{"formula": "Ba4GeBr10", "sg": "I4/m", "xc": "HSE06", "energy of formation [eV per atom]": -2.1}
{"formula": "VHfS4", "sg": "I-4", "case": "spins ferromagnetic", "xc": "r2SCAN", "remark": "doubtful: it includes the strain energy of another functional's geometry", "energy of formation [eV per atom]": -1.1}